| Crystal | Space group | Method | Remark | Result |
|---|---|---|---|---|
| KLiPdCl6 | P312 | r2SCAN meta-GGA | - | calculated widest gap in the density of states around EF 1.750 eV; calculated electronic gap between occupied and empty levels 1.750 eV |
| Hf4 Se1 Te3 | No. 5 | DFT-LDA | doubtful: it includes the strain energy of another functional's geometry | HfSe–HfTe mixing energy (I41md endmembers as reference) 37.49 meV atom⁻¹ |